Simulation summary

Crystal; Case; Method; Remark; Result
aqueous cleavage of the Si-Si bond of SiH(OSiH3)2-SiH3 (a cluster model of silicon's native oxide) by HF with H3O⁺; alternative to the most favorable pathway found, direct with no intermediate adduct, 3 additional explicit H₂O, 1 M preformed etchant complex; r2SCAN-D4/SMD//B3LYP-D4; this method missed its lab check; Δ‡G at 25 °C (greatest increase from the reactants or any preceding local minimum) 131.3 kJ/mol
oxidation of the Si-Si bond in the silicon cluster model SiH2(SiH3)-SiH3 by H2O2 in aqueous solution; multistep oxidation in 1 M etchant with 4 extra explicit solvent waters; DLPNO-CCSD(T)/CBS//B3LYP-D4 plus ωB97M-V/SMD solvation; this method missed its lab check; "Δ‡G at 25 °C (greatest increase from the reactants or any preceding local minimum) 124.4 kJ/mol; lg(k/s⁻¹) per bond from Eyring theory at 25 °C and c(etchant) = 1 mol/L -9.0"
aqueous cleavage of the Ge-Ge bond of GeH3-GeH3 (a cluster model of germanium) by F⁻ with NH4⁺; direct reaction with 1 M pre-associated etchant without forming an adduct, 3 extra explicit solvent waters; PBE0-D3(BJ)/SMD//B3LYP-D4; "this method missed its lab check; ωB97M-V's barriers for Ge and SiGe are far above those from measured etch rates"; "Δ‡G at 25 °C (greatest increase from the reactants or any preceding local minimum) 151.1 kJ/mol; per-bond log10 TST rate (rate in s⁻¹) for 1 M preassociated etchant at T = 25 °C -13.7"
the aqueous cleavage of the Si-C bond of Si(OH)3-C6H5 (a cluster model of a low-k film, as made or after a plasma) by water; 3 further explicit waters, in pure water, direct path with no adduct; ωB97M-V/C-PCM//B3LYP-D4; this method missed its lab check; "Δ‡G at 25 °C (greatest increase from the reactants or any preceding local minimum) 171.4 kJ/mol; log₁₀(k_TST/s⁻¹) per bond (pure H₂O, 25 °C) -17.2"
reaction of H3PO4 with Zr(OH)3–OZr(OH)3 (model compound for ZrO2) that cleaves the Zr–O linkage in aqueous solution; pathway other than the lowest located, new ligand first coordinates at the metal center, 4 additional waters treated explicitly, 1 molar etchant; r2SCAN-D4/SMD//B3LYP-D4; "this method missed its lab check; the metal has fewer neighbors than in many solids, so may react far more easily than its film; the metal may hold too few waters; ωB97M-V's barriers on metals are below measured ones; forms with a further bridge, which can be much lower, were left out"; Δ‡G at 25 °C (greatest increase from the reactants or any preceding local minimum) 56.3 kJ/mol
the aqueous cleavage of the Ga-N bond of GaCl2(H2O)-NHGa(OH)2(H2O) (a cluster model of GaN) by HF with H3O⁺; 3 further explicit waters, etchant at 1 mol/L, its parts already together, a path on which the metal first binds the new group; LC-ωPBE-D3(BJ)/SMD//B3LYP-D4; "this method missed its lab check; the metal has fewer neighbors than in many solids, so may react far more easily than its film; the metal may hold too few waters; ωB97M-V's barriers on metals are below measured ones; forms with a further bridge, which can be much lower, were left out"; "Δ‡G at 25 °C (greatest increase from the reactants or any preceding local minimum) 69.8 kJ/mol; per-bond log10 TST rate (rate in s⁻¹) for 1 M preassociated etchant at T = 25 °C 0.6"
the aqueous cleavage of the Si-O bond of SiF3-OAl(OH)2(H2O) (a cluster model of a silicate of Al) by HF2⁻; 3 further explicit waters, etchant at 1 mol/L, an alternative to the lowest path found, associative path; LC-ωPBE-D3(BJ)/SMD//B3LYP-D4; "this method missed its lab check; the metal has fewer neighbors than in many solids, so may react far more easily than its film; the metal may hold too few waters; forms with a further bridge, which can be much lower, were left out"; Δ‡G at 25 °C (greatest increase from the reactants or any preceding local minimum) 51.6 kJ/mol
the aqueous cleavage of the Ge-Ge bond of Ge(GeH3)(OH)2-GeH3 (a cluster model of germanium) by F⁻; 6 further explicit waters, etchant at 1 mol/L, an alternative to the lowest path found, direct path with no adduct; PBE0-D3(BJ)/SMD//B3LYP-D4; "this method missed its lab check; ωB97M-V's barriers for Ge and SiGe are far above those from measured etch rates"; Δ‡G at 25 °C (greatest increase from the reactants or any preceding local minimum) 110.6 kJ/mol
the aqueous cleavage of the Si-O bond of Si(OSiH3)F2-OSiH3 (a cluster model of SiO2) by H3PO4; 2 further explicit waters, etchant at 1 mol/L, associative path; r2SCAN-D4/SMD//B3LYP-D4; this method missed its lab check; "Δ‡G at 25 °C (greatest increase from the reactants or any preceding local minimum) 60.8 kJ/mol; lg(k/s⁻¹) per bond from Eyring theory at 25 °C and c(etchant) = 1 mol/L 2.1"
aqueous reaction in which H2O2 combined with HCl oxidizes the silicon–silicon bond of SiH2F-SiH3 (a molecular model of silicon); +3 explicit H2O, [preassociated etchant] = 1 M, one-step oxidation; ωB97M-V/SMD//B3LYP-D4; this method missed its lab check; "Δ‡G at 25 °C (greatest increase from the reactants or any preceding local minimum) 93.5 kJ/mol; per-bond log10 TST rate (rate in s⁻¹) for 1 M preassociated etchant at T = 25 °C -3.6"
the aqueous oxidation of the Si-C bond of SiF3-CH2SiH3 (a cluster model of SiC or SiCO) by HO2⁻; 3 further explicit waters, etchant at 1 mol/L, multistep oxidation; ωB97M-V/C-PCM//B3LYP-D4; "this method missed its lab check; probably too high, as this functional overestimates saddles with a long O-O bond"; "ΔG‡(25 °C, largest rise from reactants or any earlier minimum, incl. off-path) 129.2 kJ/mol; lg(k/s⁻¹) per bond from Eyring theory at 25 °C and c(etchant) = 1 mol/L -9.8"
scission of the Hf–O linkage in Hf(OH)3–OTi(OH)3 (cluster representing doped or mixed HfO2) by H2O2 in water, with no O–O cleavage of the etchant; 3 added explicit waters, c(etchant) = 1 mol/L, via initial addition of the new group to the metal; PBE0-D3(BJ)/SMD//B3LYP-D4; "this method missed its lab check; the metal has fewer neighbors than in many solids, so may react far more easily than its film; the metal may hold too few waters; ωB97M-V's barriers on metals are below measured ones; forms with a further bridge, which can be much lower, were left out"; "Δ‡G at 25 °C (greatest increase from the reactants or any preceding local minimum) 55.5 kJ/mol; lg(k/s⁻¹) per bond from Eyring theory at 25 °C and c(etchant) = 1 mol/L 3.1"